DFT results

* O5VW [#85]: r2SCAN+U volume per atom 14 Å^3/atom
* ordered CsI0.8Br0.2 [#83]: r2SCAN+rVV10 volume per atom 45 Å^3/atom